* Cu-Al compound Cu2Al3 (P-3m1, #164): r2SCAN + spin-orbit coupling (remark: not checked against measurements) Fermi surface area summed over both spins 21.9 Å⁻², mean Fermi velocity 10.9 ×10⁵ m/s, density of states at the Fermi level 0.190 states/(eV atom)
* AlB2 (P6/mmm): TASK (remark: not checked against measurements) Fermi surface area summed over both spins 31.2 Å⁻², mean Fermi velocity 16.4 ×10⁵ m/s, density of states at the Fermi level 0.108 states/(eV atom)
* calcium palladium phosphide CaPd2P2 (I4/mmm, #139): PBEsol (remark: not checked against measurements) Fermi surface area summed over both spins 23.6 Å⁻², mean Fermi velocity 6.80 ×10⁵ m/s, density of states at the Fermi level 0.357 states/(eV atom)
* calcium nickel phosphide CaNi2P2 (I4/mmm, #139): HSE06 (remark: not checked against measurements) Fermi surface area summed over both spins 24.5 Å⁻², mean Fermi velocity 7.27 ×10⁵ m/s, density of states at the Fermi level 0.299 states/(eV atom)
* LiRhAl2 (Fm-3m): TASK (remark: not checked against measurements) Fermi surface area summed over both spins 36.5 Å⁻², mean Fermi velocity 9.91 ×10⁵ m/s, density of states at the Fermi level 0.324 states/(eV atom)
* Cu3Au-type InMg3: r²SCAN (remark: not checked against measurements) Fermi surface area summed over both spins 31.7 Å⁻², mean Fermi velocity 12.0 ×10⁵ m/s, density of states at the Fermi level 0.376 states/(eV atom)
* Au2Be (I4/mmm): HSE06 (remark: not checked against measurements) Fermi surface area summed over both spins 35.5 Å⁻², mean Fermi velocity 14.7 ×10⁵ m/s, density of states at the Fermi level 0.220 states/(eV atom)
* lanthanum palladium silicide LaPd2Si2 (I4/mmm, #139): TASK (remark: not checked against measurements) Fermi surface area summed over both spins 25.0 Å⁻², mean Fermi velocity 7.44 ×10⁵ m/s, density of states at the Fermi level 0.402 states/(eV atom)